Calculated properties

## lead zirconate titanate 50/50 (space group R3m), vanadium substitutional on Zr
DFT-r2SCAN results
distance from the V atom to its nearest neighbour, O (charge -2): 2.08 Å
displacement of the V atom from the lattice site (charge -2): 0.14 Å

## ZnInGaO4 (space group R3m), vanadium (V, which isn't a vacancy) on Zn's site
DD-RSH-CAM results
distance from the V atom to its nearest neighbour, O (charge +3): 1.70 Å
displacement of the V atom from the lattice site (charge +3): 0.08 Å
distance from the V atom to its nearest neighbour, O (charge +2): 1.76 Å
displacement of the V atom from the lattice site (charge +2): 0.12 Å
distance from the V atom to its nearest neighbour, O (charge +1): 1.91 Å
displacement of the V atom from the lattice site (charge +1): 0.13 Å

## rutile (titanium(IV) oxide), vanadium substitutional on Ti
DFT-HSE06 results
distance from the V atom to its nearest neighbour, O (charge +1): 1.71 Å
displacement of the V atom from the lattice site (charge +1): 0.28 Å
distance from the V atom to its nearest neighbour, O (charge 0): 1.72 Å
displacement of the V atom from the lattice site (charge 0): 0.18 Å
distance from the V atom to its nearest neighbour, O (charge -1): 2.00 Å
displacement of the V atom from the lattice site (charge -1): 0.00 Å